Calculated properties

W<sub>3</sub>N<sub>2</sub> (space group R-3c)
functional: PBEsol
density of states N(E) averaged over approximately E<sub>F</sub> ± 0.2 eV: 0.475 states/eV per atom

Zr<sub>4</sub>NiCu<sub>3</sub> (space group P4/mmm)
functional: r2SCAN
density of states N(E) averaged over approximately E<sub>F</sub> ± 0.2 eV: 1.211 states/eV per atom

IrPt (space group R-3m), on the lattice of IrRh
functional: LDA
density of states N(E) averaged over approximately E<sub>F</sub> ± 0.2 eV: 1.213 states/eV per atom
mean magnitude of the group velocity on the Fermi surface: 5.296 10⁵ m/s

NbNiGe (space group F-43m), on the lattice of NbNiSn
functional: HSE06
density of states N(E) averaged over approximately E<sub>F</sub> ± 0.2 eV: 0.679 states/eV per atom
spin polarisation in the vicinity of the Fermi level: 25.59 %
highest spin moment of any atom: 0.196 Bohr magnetons

La<sub>2</sub>RhPd (space group P4/mmm)
functional: HSE12s
density of states N(E) averaged over approximately E<sub>F</sub> ± 0.2 eV: 0.556 states/eV per atom

Cu<sub>3</sub>Zn<sub>5</sub> (space group Cmmm), on the lattice of Pt3Zn5
functional: LDA
density of states N(E) averaged over approximately E<sub>F</sub> ± 0.2 eV: 0.256 states/eV per atom

Cu3Au-type PtCu<sub>3</sub>
functional: r2SCAN+rVV10
density of states N(E) averaged over approximately E<sub>F</sub> ± 0.2 eV: 0.451 states/eV per atom
mean magnitude of the group velocity on the Fermi surface: 5.933 10⁵ m/s

CuCrSe<sub>2</sub> (space group R3m), at 5 GPa
functional: r2SCAN+rVV10
density of states N(E) averaged over approximately E<sub>F</sub> ± 0.2 eV: 0.061 states/eV per atom
spin polarisation in the vicinity of the Fermi level: 83.56 %
highest spin moment of any atom: 2.982 Bohr magnetons